Simulation summary

KBa2IO6 in No. 225; r2SCAN; net magnetization 0.00 μ_B/atom
RuVTe3 in No. 11; r2SCAN+rVV10; net magnetization 0.00 μ_B/atom
BaIn2Ge2 in No. 164; r2SCAN; net magnetization 0.00 μ_B/atom
BiInS2 in No. 166; HSE06; net magnetization 0.00 μ_B/atom
scheelite-type KIO4; r2SCAN; net magnetization 0.00 μ_B/atom
MoRu3 in No. 187; r2SCAN; net magnetization 0.00 μ_B/atom
CuN3 in No. 141; r2SCAN+rVV10; net magnetization 0.00 μ_B/atom
Fe3IrSi4 in No. 146; r2SCAN (remark: the magnetic order is undecided); net magnetization 0.00 μ_B/atom